DFT results

Task: estimate the r²SCAN result for the Cu_Mo defect in AlB2-type MoB2 (25% Cu-doped).
Answer: density of states within about 0.4 eV of the Fermi level 0.410 states/eV per atom

Q: What does r²SCAN give for Be substituting for Al (site 1 of 3) in Ga5Al3As7Sb [Pm] (1 in 6)?
A: The calculated widest gap near the Fermi level is 0.911 eV and the calculated gap between filled and empty levels is 0.000 eV.

Task: estimate the PBEsol+DMFT result for a (001)-oriented film of SnGaMn (thickness ≈ 12 Å, In substituted for the outermost Sn).
Answer: calculated band gap 0.0 eV

Task: estimate the r2SCAN-L result for the neutral V_Ba defect in orthorhombic BaSi [#62] (cell size N_atoms = 32).
Answer: density of states within about 0.4 eV of the Fermi level 0.425 states/eV per atom

Task: estimate the HSE result for monoclinic NbLi2O3 (010) [#12] (4.4 Å thick film).
Answer: electron affinity 1.9 eV

Q: What does TASK give for the (010) surface of Pb4AsI5 [C2/m] (8.9 Å film)?
A: The ionization potential is 5.3 eV.

Task: estimate the HSE result for monoclinic Cd2Pb3S5 [#12].
Answer: calculated band gap 1.6 eV

Q: What does MACE-MPA-0+D3(BJ) (machine-learned potential) give for orthorhombic ZnSrOTe [#36]?
A: The energy of formation is -1.7 eV per atom.

Task: estimate the r²SCAN result for a neutral Ni-on-Co antisite (next to 7 Co and 5 Ni) in Co4Ni3 [P63/m] (28-atom cell).
Answer: density of states within about 0.4 eV of the Fermi level 0.904 states/eV per atom, spin polarisation near the Fermi level -69.00 %, net spin moment of the cell 36.77 μB and largest spin moment on one atom 1.953 μB

Task: estimate the r2SCAN+D3(BJ)-ATM result for a neutral Y vacancy in YScIn2N4 [I4/mmm] (32-atom cell).
Answer: net spin moment of the cell 3 μB and largest spin moment on one atom 0.410 μB

Task: estimate the GGA-PBEsol result for cubic SnZnCoRh (110) [#216] (4.3 Å thick film).
Answer: work function 4.6 eV

Q: What does HISS give for a (100)-oriented film of Co3W (~8 Å slab cut parallel to {0001} of the hexagonal parent structure, with Cu occupying the outermost Co sites)?
A: The calculated band gap is 0.0 eV.

Q: What does MACE-MPA-0 (machine-learned potential) give for monoclinic EuCaPBr [#10]?
A: The transverse speed of sound in a polycrystal is 2.309 km/s and the elastic Debye temperature is 248.8 K.

Q: What does HSE give for the W_Ta defect in orthorhombic Co5RuTa2 [#65] (site fraction 1/8)?
A: The substitution energy is 1.0 eV.

Task: estimate the GGA-PBEsol result for delafossite CuYO2 (10-10) [#166] (5.1 Å thick film).
Answer: mean distance to the nearest neighbour 1.926 Å, distance between the film's outermost nuclei 5.979 Å and shortest distance between two atoms 1.789 Å

Task: estimate the PET-OMat-S+D3(BJ) (machine-learned potential) result for orthorhombic Hg3SSe2 [#36].
Answer: lowest optical phonon at the zone centre (negative if imaginary) 18.45 cm⁻¹